Computed values

According to r²SCAN, tetragonal ThPd2Si2 (#139) has a density of 9.32 g/cm^3, a formation energy ΔE_cp relative to the most competing phases of -78 meV atom⁻¹, a cohesive energy (E_coh) of 5.66 eV atom⁻¹ and a N(E_F) of 0.42 per eV per atom.
At the r²SCAN+rVV10 level, cubic perovskite RbMgF3 (Pm-3m) shows a density of 4.20 g/cm^3, a formation energy ΔE_cp relative to the most competing phases of -21 meV atom⁻¹ and a cohesive energy (E_coh) of 4.66 eV atom⁻¹.
At the r²SCAN level, orthorhombic SrHgSn2O6 (#26) shows a density of 8.00 g/cm^3 and a cohesive energy (E_coh) of 4.42 eV atom⁻¹.
According to r²SCAN+rVV10, monoclinic Ba2AsCl (#15) has a density of 4.45 g/cm^3, a formation energy ΔE_cp relative to the most competing phases of -16 meV atom⁻¹ and a cohesive energy (E_coh) of 4.24 eV atom⁻¹.
According to r²SCAN+rVV10, hexagonal Ba2NiIrBr (#187) has a density of 7.11 g/cm^3, a formation energy ΔE_cp relative to the most competing phases of -38 meV atom⁻¹, a cohesive energy (E_coh) of 4.61 eV atom⁻¹ and a N(E_F) of 0.48 per eV per atom.
According to r²SCAN, tetragonal LaMgSiB3 (#139) has a density of 4.21 g/cm^3, a cohesive energy (E_coh) of 5.37 eV atom⁻¹ and a N(E_F) of 0.126 per eV per atom.
At the r²SCAN+rVV10 level, orthorhombic Ga2S3 (#36) shows a density of 3.63 g/cm^3, a formation energy ΔE_cp relative to the most competing phases of 11 meV atom⁻¹ and a cohesive energy (E_coh) of 3.86 eV atom⁻¹. As measured, Ga2S3 (Cc) has a density of 3.7 g/cm³ and a cohesive energy of 3.92 eV per atom (heats of formation).
At the r²SCAN+rVV10 level, trigonal CaCuZnP2 (#156) shows a density of 4.28 g/cm^3, a formation energy ΔE_cp relative to the most competing phases of 73 meV atom⁻¹, a cohesive energy (E_coh) of 3.71 eV atom⁻¹ and a N(E_F) of 0.37 per eV per atom.
According to r²SCAN, rhombohedral KAcO2 (#166) has a density of 6.14 g/cm^3, a formation energy ΔE_cp relative to the most competing phases of -88 meV atom⁻¹ and a cohesive energy (E_coh) of 5.29 eV atom⁻¹.
At the r²SCAN level, orthorhombic V2O5 (#35) shows a density of 3.45 g/cm^3, a formation energy ΔE_cp relative to the most competing phases of 35 meV atom⁻¹ and a cohesive energy (E_coh) of 5.80 eV atom⁻¹. In the lab, V2O5 (Pmmn) shows a cohesive energy of 5.56 eV per atom. In the lab, V2O5 (orthorhombic, Pmmn) shows a density of 3.36 g/cm³.
At the r²SCAN+rVV10 level, tetragonal BaRhH2 (#123) shows a density of 6.99 g/cm^3, a formation energy ΔE_cp relative to the most competing phases of 41 meV atom⁻¹, a cohesive energy (E_coh) of 3.69 eV atom⁻¹ and a N(E_F) of 0.22 per eV per atom.
According to r²SCAN, Nb4Sn2CH (P-3m1) has a density of 8.29 g/cm^3, a formation energy ΔE_cp relative to the most competing phases of 76 meV atom⁻¹, a cohesive energy (E_coh) of 5.58 eV atom⁻¹ and a N(E_F) of 0.39 per eV per atom.
According to r²SCAN+rVV10, rhombohedral MgIn2Se2S2 (#166) has a density of 4.43 g/cm^3, a formation energy ΔE_cp relative to the most competing phases of 9 meV atom⁻¹ and a cohesive energy (E_coh) of 3.65 eV atom⁻¹.
According to r²SCAN+rVV10, TaNbTe6 (Pm) has a density of 7.71 g/cm^3, a formation energy ΔE_cp relative to the most competing phases of 66 meV atom⁻¹, a cohesive energy (E_coh) of 4.10 eV atom⁻¹ and a N(E_F) of 0.31 per eV per atom.
According to r²SCAN, hexagonal LaRhCd (#189) has a density of 8.56 g/cm^3, a formation energy ΔE_cp relative to the most competing phases of 28 meV atom⁻¹, a cohesive energy (E_coh) of 4.11 eV atom⁻¹ and a N(E_F) of 0.51 per eV per atom.
According to r²SCAN+rVV10, CsHfIO6 (P4122) has a density of 6.22 g/cm^3, a formation energy ΔE_cp relative to the most competing phases of 38 meV atom⁻¹ and a cohesive energy (E_coh) of 4.75 eV atom⁻¹.
At the r²SCAN level, CaThBe2Si2 (P-3m1) shows a density of 5.02 g/cm^3, a formation energy ΔE_cp relative to the most competing phases of 22 meV atom⁻¹, a cohesive energy (E_coh) of 4.69 eV atom⁻¹ and a N(E_F) of 0.25 per eV per atom.
At the r²SCAN level, cubic BaLaNb2O6 (#225) shows a density of 6.84 g/cm^3, a formation energy ΔE_cp relative to the most competing phases of 131 meV atom⁻¹, a cohesive energy (E_coh) of 6.64 eV atom⁻¹ and a N(E_F) of 0.28 per eV per atom.
At the r²SCAN+rVV10 level, tetragonal La4Th (#87) shows a density of 7.58 g/cm^3, a formation energy ΔE_cp relative to the most competing phases of 34 meV atom⁻¹, a cohesive energy (E_coh) of 4.62 eV atom⁻¹ and a N(E_F) of 1.60 per eV per atom.
At the r²SCAN+rVV10 level, LiOH (P4/nmm) shows a density of 1.55 g/cm^3, a formation energy ΔE_cp relative to the most competing phases of 9 meV atom⁻¹ and a cohesive energy (E_coh) of 3.92 eV atom⁻¹. Experimentally, it has a density of 1.45 g/cm³ (298 K) and a cohesive energy of 266.48 kcal/mol (single crystal, atomization enthalpy at 298.15 K).
According to r²SCAN+rVV10, rhombohedral Be2P2Se6 (#148) has a density of 4.41 g/cm^3, a formation energy ΔE_cp relative to the most competing phases of 110 meV atom⁻¹ and a cohesive energy (E_coh) of 3.41 eV atom⁻¹.
At the r²SCAN level, orthorhombic CaHSeI (#46) shows a density of 3.40 g/cm^3, a formation energy ΔE_cp relative to the most competing phases of 29 meV atom⁻¹ and a cohesive energy (E_coh) of 3.31 eV atom⁻¹.
At the r²SCAN level, tetragonal Sn2SbTe2 (#139) shows a density of 6.46 g/cm^3, a formation energy ΔE_cp relative to the most competing phases of 43 meV atom⁻¹, a cohesive energy (E_coh) of 2.89 eV atom⁻¹ and a N(E_F) of 0.07 per eV per atom.
At the PBEsol level, orthorhombic Na4Mg5Se5Cl4 (#31) shows a density of 2.66 g/cm^3.